First-principles data

## Ca2SCl2 (space group R-3m), scheme: MBD-FI, parts: layers
HSE06+TS (on r2SCAN+rVV10's structures, with its gain from restacking) results
HSE06+TS exfoliation energy: 25.1 meV/Å^2

## CuTe2Cl (space group Cmce, No. 64), scheme: MBD-FI, parts: layers
HSE06+TS results
HSE06+TS exfoliation energy: 17.4 meV/Å^2